Calculated properties

formula; symmetry; system; measured; theory; remark; result
V-Zn-Ga compound VZnGa; P63/mmc, No. 194; -; -; DFT (LDA); -; "density of states within about 0.2 eV of the Fermi level 0.707 states/eV per atom; spin polarisation near the Fermi level 39.00 %; largest spin moment on one atom 0.822 μB"
scandium chromium carbide ScCr4C4; I4/m, No. 87; +1% [110] uniaxial strain; -; DFT (r2SCAN); -; "density of states within about 0.2 eV of the Fermi level 0.738 states/eV per atom; energy relative to the unstrained cell 0.525 meV/atom; uniaxial stress, positive in tension 1.744 GPa"
Hf-Nb-Mo compound Hf2NbMo3; R-3m, No. 166; +2% equibiaxial strain in (0001), other strain components zero; -; DFT (r2SCAN); -; "density of states within about 0.2 eV of the Fermi level 0.580 states/eV per atom; energy relative to the unstrained cell 19.39 meV/atom; mean in-plane stress, positive in tension 8.111 GPa"
chromous sulfide; P63/mmc, No. 194; -; CrS (monoclinic, C2/c): ordered moment = 3.4 μB (for Cr, neutron diffraction); MVS; not the ground state; "density of states within about 0.2 eV of the Fermi level 0.525 states/eV per atom; mean Fermi velocity 4.266 10⁵ m/s; spin polarisation near the Fermi level 31.07 %; largest spin moment on one atom 3.211 μB"
V-Mo-Al compound V2MoAl; P42/mmc, No. 131; uniaxially strained by -1.5% along [110], zero transverse strain; -; MS-PBEl; -; density of states within about 0.2 eV of the Fermi level 1.300 states/eV per atom
Nb-Ni compound NbNi2; Immm, No. 71; +3.6% shear deformation between [001] and [100]; -; BLYP; -; "density of states within about 0.2 eV of the Fermi level 0.717 states/eV per atom; mean Fermi velocity 3.928 10⁵ m/s"
Pt3Ag2Cu2; C2/m; on the lattice of Co3Ag2Cu2; -; DFT (PBEsol); -; density of states within about 0.2 eV of the Fermi level 0.488 states/eV per atom
lanthanum lutetium copper oxide LaLuCu2O5; Cm, No. 8; +3.6% [010] uniaxial strain; -; mBEEF; -; density of states within about 0.2 eV of the Fermi level 0.255 states/eV per atom
Co-Cu compound CoCu5; P2/m, No. 10; -; -; optB88-vdW+SOC; -; "density of states within about 0.2 eV of the Fermi level 0.524 states/eV per atom; largest spin moment on one atom 1.234 μB; largest orbital moment on one atom, in size 0.067 μB"
Zr2GeC MAX phase; -; (0001)-plane biaxial strain: +0.75%; -; hybrid DFT (HSE06); -; "density of states within about 0.2 eV of the Fermi level 0.284 states/eV per atom; energy relative to the unstrained cell 1.744 meV/atom; mean in-plane stress, positive in tension 2.139 GPa"
Ni-In-Bi compound Ni3In2Bi; P6/mmm, No. 191; (0001)-plane biaxial strain: +1.5%; -; LDA (VWN); -; density of states within about 0.2 eV of the Fermi level 0.742 states/eV per atom
Sc2Ni2Zn; Immm; -0.75% biaxial strain in the (010) plane; -; DFT (r2SCAN); -; "density of states within about 0.2 eV of the Fermi level 0.601 states/eV per atom; energy relative to the unstrained cell 1.281 meV/atom; mean in-plane stress, positive in tension -1.494 GPa"
HfNi2Al5; I4/mmm; -; -; SG4; -; density of states within about 0.2 eV of the Fermi level 0.305 states/eV per atom
Ta-Cu compound TaCu; Pm-3m, No. 221; -; -; WC; -; density of states within about 0.2 eV of the Fermi level 0.492 states/eV per atom
W-Pd compound WPd4; R-3m, No. 166; -; -; r2SCAN+SOC; -; density of states within about 0.2 eV of the Fermi level 1.050 states/eV per atom
hafnium zirconium nickel antimonide Hf3Zr3NiSb2; P-62m, No. 189; -; -; HSE03+SOC; -; density of states within about 0.2 eV of the Fermi level 0.526 states/eV per atom